Calculated properties

formula & space group & system & theory & remark & result & measured \\
\hline
SnNiF$_4$ & #15 & - & PBE+U & - & total magnetic moment per atom 0.00 Bohr magnetons per atom & - \\
TaW$_2$Mo$_2$C$_5$ & #156 & P3m1 ordered phase, 7% dissimilar pairs & GGA-PBEsol & - & density of states within about 0.4 eV of the Fermi energy 0.296 states/eV per atom & - \\
SiC & #44 & - & HSE06@PBE & - & calculated energy band gap 1.16 eV & SiC (4H, P63mc): band gap 3.2 eV (indirect) \\
PdMn & #221 & constrained to the NiMn lattice & revPBE & - & total magnetic moment per atom 2.11 Bohr magnetons per atom & - \\
SrInAl$_2$As & #156 & - & AM05 & - & heat of formation -0.23 eV/atom & - \\
Ag$_2$PbGeSe$_4$ & #82 & - & PET-MAD-S 1.6 (machine-learned potential) & without LO-TO splitting & highest optical phonon frequency at Γ 246 cm⁻¹ & - \\
SrMgBr$_4$ & #123 & - & GGA-PBE & doubtful; without LO-TO splitting & highest optical phonon frequency at Γ 190 cm⁻¹ & - \\
AuAl$_3$ & #139 & - & GGA-PBEsol & - & average volume per atom 16.2 Å^3/atom & - \\